MgGaN in P4/nmm, (100) surface, 6.3 Å film
functional: PBEsol+D3(BJ)
vacuum work function: 3.67 eV